First-principles data

O vacancy with 2 N in place of 2 O beside it near the interface of amorphous SiO2 on amorphous InGaZnO4, within non-crystalline InGaZnO4, 0.8 Å from interface no. 1 by HSE (remark: one site in one model; includes a wider rearrangement of the stack; an unsure charge correction; this method missed its lab check) -> thermodynamic charge-state transition energy (+4/0) measured from the valence band top of amorphous InGaZnO4 1.83 eV